rev-vdW-DF2 run on Hf1 S2 Sn1 Te2 (space group P3m1) (remark: without LO-TO splitting) finished: highest zone-center phonon frequency = 281 cm⁻¹
SCAN run on W-Ni-Pt compound WNiPt3 (space group Cm) finished: calculated band gap = 0.00 eV
PBEsol+SOC run on yttrium copper manganese germanide YCuMnGe2 (space group I-4m2) finished: density of states within about 0.2 eV of the Fermi level = 0.517 states/eV per atom, largest spin moment on one atom = 3.083 μB, largest orbital moment on one atom, in size = 0.013 μB
DFT (r2SCAN) run on magnesium cadmium telluride MgCd2Te3 (space group Cmc21) (remark: without LO-TO splitting) finished: highest zone-center phonon frequency = 248 cm⁻¹
DFT (LDA) run on MgZn3Se3Te (space group P3m1) finished: hole mass (harmonic mean over directions) = 0.234 m_e
PET-OMAD-S (machine-learned potential) run on As4 B4 In1 P1 (space group I-4) finished: volume = 15.3 Å³ per atom
rev-vdW-DF2 run on hafnium gallium carbide Hf2GaC (space group P63/mmc) finished: volume = 16.1 Å³ per atom
vdW-DF-cx run on Sc2 Se3 Te1 (space group P-4m2) finished: volume = 21.6 Å³ per atom